Crystal  Space group  Case  Method  Hole conductivity effective mass (directional harmonic mean) [m_0]  Mean in-plane stress σ∥ (positive = tensile) [GPa]
rhombohedral ordered In0.5Al0.5ScO3  #146  (0001) biaxial strain, ε = +1.5%  GGA-PBEsol  1.096  5.571